Na$_2$TaVSe$_4$(11$\bar{2}$0) slab (space group P$\bar{6}$m2), film 5.2 angstroms in thickness by PBEsol => work function 4.08 eV
Zr3GeO (space group Cmcm), (110) surface, 13.4 Å film by r2SCAN+D3(BJ) => work function 3.63 eV
MgZnBi, Pb$_\text{Bi}$ center in a sheet, 1/8 substitution by vdW-DF2 (remark: doubtful) => work function 4.50 eV
AgCu8 (space group R-3), (10-11) surface, 7.6 Å film by r2SCAN+D4 => work function 4.37 eV
ZrPd2Ag (space group P4/mmm), (110) surface, 9.7 Å film by HSE06 (remark: doubtful) => work function 4.21 eV
Fe$_2$IrRh$_6$(001) slab (space group C2/m), film 12.9 angstroms in thickness by HSE06 (remark: doubtful) => work function 4.83 eV
Sr$_6$InAl(100) slab (space group I4/mmm), film 11.4 angstroms in thickness by HSE06 => work function 2.70 eV
ZrNbSi (space group Pnma), (010) surface, 5.4 Å film by MS-PBEl => work function 3.42 eV
InSn$_5$(010) slab (space group Cmmm), film 14.4 angstroms in thickness by PBEsol => work function 4.04 eV
LaAu$_2$AgAl$_2$(10$\bar{1}$0) slab (space group P$\bar{3}$m1), film 11.5 angstroms in thickness by r2SCAN => work function 4.36 eV
Zr$_4$SnPN$_2$(11$\bar{2}$0) slab (space group P$\bar{6}$m2), film 5.0 angstroms in thickness by HSE06 => work function 3.38 eV
MnAu$_4$Ag(110) slab (space group P4/mmm), film 9.5 angstroms in thickness by r2SCAN (remark: not the ground state) => work function 4.78 eV